First-principles data

AM05 predicts that Cs2AsP2 [C2/m, No. 12] has a formation energy of -0.4 eV/atom. r2SCAN predicts that the (100) facet of La3Ir [Pnma, No. 62] (3.7 Å thick) has a mean distance to the nearest neighbour of 2.736 Å, a distance between the film's outermost nuclei of 3.912 Å and a shortest distance between two atoms of 2.464 Å. HISS+SOC gives NaSr3Sb2H [Immm, No. 71] a calculated band gap of 1.6 eV. HISS predicts that the (110) facet of NH4At [P-43m, No. 215] (9.2 Å thick) has an electron affinity of 2.1 eV.